Calculated properties

Q: What does LDA give for Nb_Ti in Mo1 S4 Ti1 in P-6m2 (11.1% Nb)?
A: The density of electronic states g(E) within roughly 0.4 eV on either side of the Fermi level is 0.310 states/eV per atom.